First-principles data

Q: What does PBEsol give for the (100) Sc<sub>3</sub>In<sub>2</sub>N<sub>5</sub> surface in C2/m (9.3 Å film)?
A: The electron affinity is 3.6 eV.